DFT results

- Ba₄SrAu₅ (P4/mmm, no. 123), Cd substitutional on Au (CdAu) (site 1 of 3), 10% Cd doping: rev-vdW-DF2 mean density of states in a window of roughly ±0.4 eV centred on EF 0.740 states/eV per atom